Simulation summary

When the reaction [C4H11O3P]* + Ru(PhEt)(Et-chd) → [C4H11O3P]Ru(PhEt)* + Et-chd (Ru(PhEt)(Et-chd) = (1-ethyl-1,4-cyclohexadiene)(ethylbenzene)ruthenium) at a full inhibitor layer of butylphosphonic acid (bound by BuPO3H2 → PC4H10O3* + ½ H2; 5.7 per nm²), less one molecule per cell, on clean ruthenium (0001) surface (supercell area 1.57 nm², p_gas = 10 Pa) is calculated with transition-state theory on optB88-vdW//r²SCAN+rVV10 (remark: not checked against measurements; from a constrained structure, not a true saddle; the final products' energy is unknown; the reference layer relaxed to a lower form; with estimated vibrations), the log10 of the site-normalized net reaction rate in s⁻¹ at 150 °C, with competing channels neglected is -43.0, the log10 of the site-normalized net reaction rate in s⁻¹ at 250 °C, with competing channels neglected is -34.8 and the log10 of the site-normalized net reaction rate in s⁻¹ at 350 °C, with competing channels neglected is -29.2.

We ran DFT (r2SCAN) on an O atom (bonded to 1 In, 1 Ga and 1 Zn; 3.73 Å from the defect) at an O vacancy holding one H (charge -1; as H on metal; the missing O was bonded to 3 In; nearest metals In at 1.6 Å, In at 2.1 Å, In at 2.2 Å, Ga at 2.9 Å and Ga at 3.5 Å) in amorphous InGaZnO4 (cooled at 3 K/ps) (remark: such values missed their lab check; a learned potential made the glass; metals trap two of the electrons, and in HSE06 such forms are almost never as stable as charge +1) and found that its C_Q(¹⁷O) is -4.31 MHz and its η (EFG) is 0.76.

When Li2Ta3N5 (space group C2/m) (r2SCAN-relaxed structure, b < c < a) is calculated with r²SCAN + Boltzmann transport with a constant mean free path (remark: this method missed its lab check; so anisotropic that a polycrystal's value can lie far from the mean), the nH(295 K) from the magnitude of the mean Hall coefficient is 1.39 ×10²² cm⁻³ and the Hall mobility per nanometre of carrier mean free path (T = 295 K) is 2.00 cm2/V·s.

When the reaction HfCp(NMe2)3 → Hf(C5H5)(NMe2)2* + NMe2* (dissociative adsorption) on bare monoclinic HfO2(-111) (1.31 nm² cell) is calculated with rev-vdW-DF2//r²SCAN+rVV10 (remark: not checked against measurements; a more strongly bound state lies off this path), the adsorption energy of the reactant before it reacts (negative values mean binding) is -2.18 eV.

We ran LAK + Boltzmann transport with a constant mean free path on Rh5B4 (space group P63/mmc) (at the r2SCAN equilibrium geometry) (remark: the same calculation in r2SCAN missed its lab check; a component's sign depends on the scattering that is assumed) and found that its weak-field ordinary Hall coefficient at 295 K with the magnetic field along the a axis is 3.97 ×10⁻¹⁰ m³/C, its 295 K low-field ordinary Hall coefficient (B along c, electrons negative, holes positive) is 0.635 ×10⁻¹⁰ m³/C and its ordinary Hall effect (OHE) coefficient averaged over orientations at 295 K (weak field, negative for electrons) is 2.86 ×10⁻¹⁰ m³/C.

When the reaction O-H* + Ru(chd)(CO)3 → O-Ru(CO)3(chd·H)* (Ru(chd)(CO)3 = tricarbonyl(1,3-cyclohexadiene)ruthenium) at a full inhibitor layer of acetic acid (bound by AcOH + OH* → C2H3O2* + H2O; 0.7 per nm²) on amorphous SiO2 with a methylated surface, used as a model of SiOCH, having 2.8 Si-CH3 and 1.4 OH per square nanometer (surface cell area 1.45 nm²) is calculated with rev-vdW-DF2//r²SCAN+rVV10 (remark: not checked against measurements; a higher saddle may lie on the way; an unconfirmed saddle; one patch of a glass that a learned potential made; the slab may have a lower form), the transition-state energy relative to the separated reactants is 2.29 eV, the transition-state energy relative to the adsorbed state is 2.79 eV and the ΔE‡ shift of the TS level by the inhibitor (inhibited − uninhibited, best site on each) is 1.63 eV.

When surface-bound SiH3SiH on silicon-terminated C54-TiSi2(111) is calculated with rev-vdW-DF2 (remark: this method missed its lab check), the ΔE_form (ref. SiH4(g) and H2(g)) is -0.48 eV.

When interstitial Co in diamond cubic Si (space group Fd-3m) is calculated with r²SCAN with HSE06 band edges (remark: a lower state may be missing; such peaks were too low in GaN), the luminescence band maximum for radiative capture of a hole by the defect with charge 0 is 0.70 eV.

When carbon substituting for silicon with added hydrogen close to the interface of SiO2 with the (0001) and (000-1) faces of 4H-SiC (distance from interface 1 0.8 Å, within 4H-SiC, (0001) Si-face in contact with SiO2) is calculated with DFT (r2SCAN) (remark: one site in one model; the passivant doesn't stay bonded at the defect; this method missed its lab check), the Si-H bond length, charge state 0 is 1.484 Å, the ν̃_harm(Si-H), charge state 0 is 2208 cm^-1, the anharmonic Si–H stretch-mode frequency at charge state 0 is 2142 cm^-1, the harmonic ν̃(Si–D) for defect charge 0 is 1589 cm^-1 and the anharmonic stretch wavenumber of the Si-D bond, charge 0 is 1555 cm^-1.

When the reaction [C4H9S]* + SiH3(NiPr2) → NiPr2* + [C4H9S]SiH3 (SiH3(NiPr2) = (diisopropylamino)silane) at a full inhibitor layer of butanethiol (bound by BuSH → C4H9S* + ½ H2; 5.9 per nm²), less one molecule per cell, on clean molybdenum (110) surface (supercell area 1.54 nm², p_gas = 10 Pa) is calculated with transition-state theory on r²SCAN+rVV10 (remark: not checked against measurements; from a constrained structure, not a true saddle; the final products' energy is unknown; with estimated vibrations), the log10 of the site-normalized net reaction rate in s⁻¹ at 150 °C, with competing channels neglected is -43.7, the log10 of the site-normalized net reaction rate in s⁻¹ at 250 °C, with competing channels neglected is -35.6 and the log10 of the site-normalized net reaction rate in s⁻¹ at 350 °C, with competing channels neglected is -30.2.

When the electron-impact fragmentation of HNO gas into the cation NO⁺ and the atomic anion H⁻ is calculated with PBE0-D3(BJ)//ωB97X-D3(BJ) (remark: not checked against measurements), the thermodynamic threshold energy at 0 K is 10.86 eV.

When a Cl_i center in RuSi (space group Pm-3m) (at 1 bar Cl2, assuming no compound formation) is calculated with RPBE on rescaled r²SCAN geometries (remark: not checked against measurements; the small cell strains the interstitial, raising its energy), the log10 of the chlorine solubility (atoms per host atom) at 100 °C is -121.0, the log10 of the chlorine solubility (atoms per host atom) at 400 °C is -69.1 and the log10 of the chlorine solubility (atoms per host atom) at 800 °C is -45.0.

We ran PBE0-D3(BJ)//ωB97X-D3(BJ) on the gas-phase dissociative ionization e⁻ + MoO(NMe2)2 → Mo(NMe2)2⁺ + O + 2 e⁻ (remark: not checked against measurements) and found that its thermodynamic threshold energy at 0 K is 12.20 eV.

We ran transition-state theory on r²SCAN+rVV10 on WCl5 adsorbed on a full inhibitor layer of acetylacetone (enol) (bound by Hacac + OH* → C5H7O2* + H2O; 3.6 per nm²) on amorphous Al2O3 with 7.2 OH per nm² (1.11 nm² cell, gas at 10 Pa) (remark: not checked against measurements; one patch of a glass that a learned potential made; the slab has a lower form; with estimated vibrations) and found that its log₁₀ of the equilibrium fractional surface coverage of the undissociated molecule at 400 °C, reactions excluded is -8.7.